DFT results

crystal & space group & theory & shear modulus [GPa] & Young modulus [GPa] \\
\hline
WRh2 & P21/m & r²SCAN & 156 & 402 \\
vacancy-ordered double perovskite Cs$_2$TeI$_6$ & - & r2SCAN+rVV10 & 7 & 19 \\
Ta3O5F4 & P21 & r²SCAN & 68 & 169 \\
Ag2AuGe2Si3P6 & Cm & r²SCAN & 45 & 116 \\
ordered Ga$_{0.5}$Al$_{0.5}$As & No. 156 & r2SCAN+rVV10 & 45 & 113 \\
MnScGaS$_4$ & No. 62 & r²SCAN & 35 & 90 \\
double perovskite Ca$_2$FeWO$_6$ & - & r2SCAN+U & 65 & 171 \\
Y$_2$TaIr$_2$PtSb$_3$ & No. 119 & r²SCAN & 64 & 165 \\